When rocksalt NaF (Fm-3m) (+0.5% (001) biaxial strain) is calculated with GGA-PBEsol, the lowest q = 0 optical phonon frequency ν_opt (minus sign if imaginary) is 232.9 1/cm.